Computed values

Formula, Symmetry, Functional, Remark, ω_max(Γ) [1/cm]
triclinic B2O3S3SnZr, P1, DFT-PBEsol, without LO-TO splitting, 1283